First-principles data

the reaction Rh(cyclo[C(CH2)CHCHCHCH])* → Rh* + cyclo[C(CH2)CHCHCHCH]* on Rh(211) was studied in harmonic transition-state theory on rev-vdW-DF2 (remark: this method missed its lab check on barriers; an adsorbate's ring lies on the surface, and has nearly left its metal), where its log10 of the forward rate coefficient in s⁻¹ at 200 °C equals 7.8, its log10 of the forward rate coefficient in s⁻¹ at 300 °C equals 8.7 and its log10 of the forward rate coefficient in s⁻¹ at 400 °C equals 9.3. Y at the B position (Y_B) in cubic BAs (charge state +2, Y relaxed off-center) was studied in HSE06 hybrid DFT (remark: rough, as its electronic state depends on the k-points; the force constants are rough), where its Y–As stretching force constant for the 2 nearest As atoms among the neighbors of Y and of its initial site equals 11.8 eV/Å², its Y–As bond-stretching force constant (3rd closest As atom among the neighbours of Y and of its original site) equals 10.9 eV/Å², its Y–B stretching force constant for the 2 nearest B atoms among the neighbors of Y and of its initial site equals 2.7 eV/Å², its Y–B bond-stretching force constant (3rd closest B atom among the neighbours of Y and of its original site) equals 2.6 eV/Å² and its longitudinal spring constant between yttrium and its 4th nearest arsenic atom among the neighbors of its relaxed and initial positions equals 4.7 eV/Å². Within DFT (PBEsol), the band of the antisymmetric C-H stretch of CH3 bonded to N (the higher in wavenumber of 2 such; 6 modes per cell) at the reacting site after the step La-O-H* + Hf(NMe2)4 → La-O-Hf(NMe2)3* + HNMe2 (earlier: LaCp3 binds at O-H and loses Cp as CpH, then H2O replaces the grafted group's Cp with OH, releasing CpH (twice)) on α-cristobalite SiO2(101) with 4.9 single silanols per nm² (1.6 nm² cell) (remark: such values missed their lab check in r2SCAN+rVV10; another conformer than in r2SCAN+rVV10; other bonds also changed, which the equation doesn't show; the product may have lower forms) is found to have an ω_harm (intensity-weighted mean) of 2981 1/cm. A complex of Si at the Al position and Y at the Al position (Si_Al–Y_Al) in 2H-AlN (charge 0, spin 1/2, about C1 symmetry, nucleus: Al with 4 N at 1.86 to 1.96 Å, 2.97 Å from the atom with the most spin) was studied in HSE06 hybrid DFT (remark: the isotropic part lacks core polarization), where its isotropic component of the aluminum-27 hyperfine interaction equals 6.32 MHz and its ²⁷Al dipolar hyperfine coupling b (A_∥ = a_iso + 2b) equals 6.94 MHz. Within detailed balance with unit sticking on rev-vdW-DF2, SiH(CH3)3 adsorbed on the Pt (111) facet (remark: this method missed its lab check on binding energies) is found to have a log10 k_des (s⁻¹) at 200 °C of 9.9, a log10 k_des (s⁻¹) at 300 °C of 10.8 and a log10 k_des (s⁻¹) at 400 °C of 11.4. A surface Ag atom (bonded to H and 9 Ag; 0.1 Å above the adsorbate-free surface's top heavy atom; one of 3 alike) beside the adsorbed product of the step H2O → OH* + H* (H2O dissociates at a bond to H) on clean Ag(111) (adsorption density 0.87 nm⁻²) was studied in r2SCAN on r2SCAN+rVV10 geometries (remark: the product may have lower forms), where its Bader charge on Ag in the ground state equals 0.06 e and its atoms-in-molecules (AIM) charge on Ag with the core vacancy present and its charge counted equals 0.47 e. An ordered monolayer of the phosphonic acid C6H6F9O3P (R-PO(OH)2 → RPO3H* + ½ H2, R = 1H,1H,2H,2H-perfluorohexyl) on clean Co(0001) (molecular coverage 3.17 nm⁻², 1 per periodic cell) was studied in r2SCAN+rVV10 on rev-vdW-DF2 geometries (remark: not checked against measurements), where its ΔE_rxn per molecule (vs uncoated surface + gas, negative if favourable) equals -2.21 eV and its work function of the surface without the monolayer equals 5.14 eV. Within G0W0@ωB97X-D3(BJ)//ωB97X-D3(BJ), gaseous Zr(OMe)4(NHMe2) (name: (dimethylamine)tetramethoxozirconium) (remark: not checked against measurements) is found to have a negative of the energy of occupied level 13 relative to vacuum, counted from the highest, degenerate levels grouped of 16.1 eV, a negative of the energy of occupied level 14 relative to vacuum, counted from the highest, degenerate levels grouped of 17.2 eV, a negative of the energy of occupied level 15 relative to vacuum, counted from the highest, degenerate levels grouped of 21.3 eV, a negative of the energy of occupied level 16 relative to vacuum, counted from the highest, degenerate levels grouped of 21.3 eV, a negative of the energy of occupied level 17 relative to vacuum, counted from the highest, degenerate levels grouped of 23.2 eV and a negative of the energy of occupied level 18 relative to vacuum, counted from the highest, degenerate levels grouped of 28.8 eV.